Calculations on the V3O(113) surface in P4_2/mnm with r2SCAN meta-GGA yield a surface energy σ of 2.1 J m⁻².

Calculations on the scheelite-type ReRbO4(213) surface with r2SCAN+rVV10 yield a surface energy σ of 0.3 J m⁻².

With r2SCAN meta-GGA, we obtain for the Ta3TiLiN5(021) surface in C2/m a surface energy σ of 2.4 J m⁻².

With r2SCAN meta-GGA, we obtain for the Ta3SiC(131) surface in Cmcm a surface energy σ of 2.5 J m⁻².

Calculations on the Ta3Mn2S6(001) surface in C222_1 with r2SCAN+rVV10 yield a surface energy σ of 0.9 J m⁻².

Calculations on the Ge11S2(010) surface in Cmcm with r2SCAN meta-GGA yield a surface energy σ of 0.3 J m⁻².

Calculations on the Al2WTi(100) surface in I4/mmm with r2SCAN meta-GGA yield a surface energy σ of 2.1 J m⁻².

With r2SCAN+U+rVV10, we obtain for the MoVCuO6(20-1) surface in C2/m a surface energy σ of 0.5 J m⁻².

With r2SCAN meta-GGA, we obtain for the (101) surface of TlLa16Ir15O48 in P-1 (remark: may be polar) a surface energy σ of 1.3 J m⁻².

With r2SCAN meta-GGA, we obtain for the YBa2Na2B3N6(100) surface in Fmmm (remark: may be polar) a surface energy σ of 1.1 J m⁻².

With r2SCAN meta-GGA, we obtain for the Ga3Ta2Zr3C(100) surface in Cmcm a surface energy σ of 1.9 J m⁻².

Calculations on the IrAl4ScBa6O15(10-1) surface in Pc with r2SCAN meta-GGA (remark: may be polar) yield a surface energy σ of 1.1 J m⁻².

With r2SCAN+rVV10, we obtain for the SiP2O7NH3(11-20) surface in P3 a surface energy σ of 1.0 J m⁻².

With r2SCAN+rVV10, we obtain for the V2Bi3Br4(012) surface in P-1 (remark: perhaps lowered by a distortion) a surface energy σ of 0.4 J m⁻².

With r2SCAN meta-GGA, we obtain for the (11-20) surface of Li3La3Ni2Ge in P-62m (no spin) a surface energy σ of 0.8 J m⁻².

With r2SCAN meta-GGA, we obtain for the RhNi7As7Se8S(01-1) surface in P1 a surface energy σ of 0.5 J m⁻².

Calculations on the Os3CoSi4(01-12) surface in R3 with r2SCAN meta-GGA yield a surface energy σ of 2.1 J m⁻².

With r2SCAN meta-GGA, we obtain for the PdRhP(001) surface in Pnma a surface energy σ of 1.5 J m⁻².

Calculations on the Ta2C(121) surface in Pbcn with r2SCAN meta-GGA yield a surface energy σ of 3.1 J m⁻².

Calculations on the Hf2C(01-12) surface in P-3m1 with r2SCAN meta-GGA yield a surface energy σ of 2.0 J m⁻².

Calculations on the Sc3YC3(32-51) surface in R3c with r2SCAN meta-GGA (remark: may be polar) yield a surface energy σ of 1.8 J m⁻².

With r2SCAN meta-GGA, we obtain for the Pt4Ni3CoMn(001) surface in Cm a surface energy σ of 1.4 J m⁻².

With r2SCAN+rVV10, we obtain for the Ge2ON2(001) surface in Cmc2_1 (remark: may be polar) a surface energy σ of 2.1 J m⁻².

Calculations on the InPt(10-10) surface in P6/mmm with r2SCAN meta-GGA yield a surface energy σ of 1.3 J m⁻².

With r2SCAN meta-GGA, we obtain for the ZrHf2LuN5(130) surface in Cmcm (remark: may be polar) a surface energy σ of 1.9 J m⁻².

With r2SCAN meta-GGA, we obtain for the L21 GaMnNi2(110) surface a surface energy σ of 1.6 J m⁻².

With r2SCAN meta-GGA, we obtain for the TiHf5C6(111) surface in P4/mmm a surface energy σ of 2.2 J m⁻².

With r2SCAN+rVV10, we obtain for the Ir2SrAs2(001) surface in I4/mmm (same facet, different termination) a surface energy σ of 0.8 J m⁻².

With r2SCAN meta-GGA, we obtain for the Pb4Au2Ca5(310) surface in Pbam (remark: perhaps lowered by a distortion) a surface energy σ of 0.7 J m⁻².

With r2SCAN meta-GGA, we obtain for the WSnNaCs4O3F9(001) surface in P2_1/m a surface energy σ of 0.1 J m⁻².

With r2SCAN meta-GGA, we obtain for the GaInN2(100) surface in Pmc2_1 a surface energy σ of 1.6 J m⁻².

With r2SCAN+rVV10, we obtain for the TiZrHf2CsN5(0001) surface in R3m a surface energy σ of 0.2 J m⁻².